Calculated properties

HfO2 (space group Pca21), Y on Hf's site next to Zr on Hf's site, charge +1, spin 1, about C1 symmetry, nucleus: O with 2 Hf at 2.02 to 2.12 Å and 1 Y at 2.42 Å, 2.34 Å from the atom with the most spin | r2SCAN on HSE06 geometries (remark: the electron may be partly the host's own) | eQV_zz/h at the ¹⁷O nucleus -5.72 MHz | N↑ − N↓ in the atom's Voronoi cell 0.366 electrons